With optB88-vdW//rev-vdW-DF2, we obtain for the reaction Al(CH3)(Cp)* → Al(Cp)* + CH3* on Al/Rh-terminated RhAl(110) (remark: this method puts whole depositions too far uphill) a reaction energy (each species adsorbed separately) of 0.16 eV.